First-principles data

Q: What does r²SCAN give for SrCaScTaO6 (Pc, monoclinic)?
A: The G is 94 GPa and the E-modulus is 236 GPa.

Q: What does PBEsol give for NaZr3Nb6N6S6 (P-31m)?
A: The G is 45 GPa and the E-modulus is 114 GPa.

Task: estimate the r²SCAN+U result for KNi2TiO3(AsO4) (R-3).
Answer: G 42 GPa and E-modulus 109 GPa

Q: What does r²SCAN+rVV10 give for LiGeO2F (Pnma, orthorhombic)?
A: The G is 102 GPa and the E-modulus is 253 GPa.

Task: estimate the r²SCAN result for LaIrSe3 (Pnma, orthorhombic).
Answer: G 42 GPa and E-modulus 108 GPa

Task: estimate the r²SCAN result for WNiP2 (P63/mmc, hexagonal).
Answer: G 122 GPa and E-modulus 304 GPa

Task: estimate the r²SCAN+U+rVV10 result for (H3O)PbFe5(HSO4)6(SO4)6 (P1).
Answer: G 18 GPa and E-modulus 44 GPa

Task: estimate the LDA result for ThSb3N (P21/m, monoclinic).
Answer: G 31 GPa and E-modulus 81 GPa

Q: What does r²SCAN give for RhCdSn (Fddd, orthorhombic)?
A: The G is 35 GPa and the E-modulus is 95 GPa.

Q: What does r²SCAN give for CsCl-type CoBe?
A: The G is 120 GPa and the E-modulus is 302 GPa.

Task: estimate the r²SCAN+D4 result for BiAsSe3 (P21/c, monoclinic).
Answer: G 14 GPa and E-modulus 34 GPa

Task: estimate the r²SCAN result for Cu28Zn12Ga11 (R3m, rhombohedral).
Answer: G 65 GPa and E-modulus 166 GPa

Task: estimate the r²SCAN result for TiNiCu (I4mm, tetragonal).
Answer: G 67 GPa and E-modulus 178 GPa

Task: estimate the r²SCAN+rVV10 result for IrN3F3 (P212121, orthorhombic).
Answer: G 9 GPa and E-modulus 25 GPa

Task: estimate the r²SCAN+rVV10 result for AgIn5Te4Se4 (P-42m).
Answer: G 14 GPa and E-modulus 37 GPa

Q: What does PBEsol give for Re3TcC2 (Pmn21, orthorhombic)?
A: The G is 270 GPa and the E-modulus is 665 GPa.